Computed values

HSE06 run on HfO2:Zr (space group P42/nmc, 75 at.% Zr on a cation basis, dopants successively filling neighboring cation planes ⊥ the polar phase's a axis), stress-free, Zr24Hf8O64 cell (remark: the same calculation in r2SCAN+rVV10 missed its lab check; functionals disagree widely) finished: average low-frequency dielectric constant at constant strain = 59.3, smallest principal value of εr^S (static) = 18.0, intermediate principal value of the clamped static dielectric tensor = 80.0, maximum principal static dielectric constant, strain-clamped = 80.0
harmonic transition-state theory on rev-vdW-DF2 run on SiH2I2* → SiHI2* + H* on Si-terminated tetragonal MoSi2(112) with 16.9 preadsorbed Si atoms/nm², 1.24 nm² cell (remark: this method missed its lab check on clean surfaces' barriers; the surface itself rearranges; the layer rearranges into a lower form than its reference; the layer has a lower arrangement that the search missed; counts from the reactant's rearranged layer; a lower path, on which other bonds change too, may exist) finished: log10 of the forward rate constant in s⁻¹ at 200 °C = 10.4, log10 of the forward rate constant in s⁻¹ at 300 °C = 10.8, log10 of the forward rate constant in s⁻¹ at 400 °C = 11.1, common logarithm of the rate constant of the back reaction in s⁻¹ per site, at 300 °C and unit coverages = -1.0
HSE06 ΔSCF on r²SCAN+rVV10 geometries run on bare monoclinic ZrO2(-111), C atom (in C3H10NSi; bonded to 3 H and Si; one of 3 alike) of reacted SiMe3(NHSiMe3) (split into C3H9Si (on O) and C3H10NSi (on Zr)), coverage 0.75 per nm² (remark: not checked against measurements; other products may be lower) finished: core-level C 1s binding-energy shift (relative to C bonded to 3 H and Si in gaseous SiMe3(NHSiMe3)) = -0.37 eV
PBEsol on rescaled r²SCAN geometries run on molybdenum (Im-3m, #229), unsupported (110) film with a thickness of 2.9 nm, made, 13 atomic layers, with 7.1 N atoms/nm² adsorbed in an ordered layer on the top face, 300 K, current along [1-1-1] (remark: not checked against measurements) finished: ballistic conductance per unit width at E − EF = -0.2 eV = 38.0 G₀/nm, ballistic conductance per unit width at E − EF = -0.1 eV = 39.2 G₀/nm, ballistic conductance per unit width at E − EF = +0.1 eV = 38.6 G₀/nm, ballistic conductance per unit width at E − EF = +0.2 eV = 42.9 G₀/nm
B2GP-PLYP-D3(BJ)//ωB97X-D3(BJ) run on I⁻ formation from gaseous SnBr2I by electron-induced ion-pair dissociation, leaving SnBr2⁺ (remark: not checked against measurements) finished: thermodynamic energy threshold E_thr at 0 K = 7.44 eV
r²SCAN + T-matrix and Boltzmann transport run on zinc-blende BAs, Cu on B's site, charge -2, no free-carrier scattering, 1e20 defects/cm³ (remark: this method missed its lab check on dopants that give free carriers) finished: LTC at 300 K with the defect modelled solely by its mass difference ΔM = 274 W/(m·K), lattice thermal conductivity at 300 K with defect scattering from force-constant changes only = 199 W/(m·K)
BEEF-vdW on rescaled rev-vdW-DF2 geometries run on Cl in place of one Sc atom 2.6 Å below the Sc-terminated ScSi(010) surface, axes c < a < b, Cl relaxes off the site (remark: the same calculation in rev-vdW-DF2 missed its lab check on pure metals; run without spin, though it may be magnetic; a whole plane shifted sideways, so it may depend on the slab's size) finished: Cl-for-Sc substitutional energy with μ(Cl) = E(HCl, gas) − ½E(H2, gas) and μ(Sc) = E(solid Sc) per atom = 3.85 eV
RPBE on r²SCAN geometries run on Ru on Ta's site in amorphous Ru37Ta37N26, mean over sites (remark: not checked against measurements; a learned potential made the glass; only 2 sites gave a value; sites were chosen for an easy hop of the host's atom) finished: solute–vacancy binding energy for an adjacent Ta vacancy (positive = attraction) = -0.12 eV, energy barrier for hopping into an adjacent Ta vacancy = 0.87 eV, vacancy-mechanism activation energy referenced to Ta self-diffusion, ΔEm − Eb with Eb positive for attraction = -0.51 eV
HSE06+D3(BJ)//r²SCAN+rVV10 run on a 6-atom W cluster on monolayer WSe2, unreacted with the surface (remark: the same calculation in r2SCAN+rVV10 missed its lab check) finished: energy of the heaped or upright form less the flat-lying form = -2.53 eV
PBE0-D3(BJ)//ωB97X-D3(BJ) run on gas-phase DEA channel Sn(SiH3)2 + e⁻ → Sn(SiH3) + SiH3⁻ (remark: not checked against measurements) finished: thermodynamic energy threshold E_thr at 0 K = 0.88 eV
CCSD(T)//ωB97X-D3(BJ) run on dissociative attachment process e + SbO(OH)2 → O⁻ + Sb(OH)2 in the gas phase (remark: not checked against measurements) finished: thermodynamic energy threshold E_thr at 0 K = 1.85 eV
HSE06 run on β-Si3N4 (P63/m), Ti on Si's site, net spin 0 μB at charge 0 and 1 μB at charge -1 (remark: such values missed their lab check) finished: 0 K emission peak width (FWHM) for capture of a CBM electron by the 0 charge state = 0.59 eV, emission FWHM at 0 K for hole capture in charge state -1 = 0.59 eV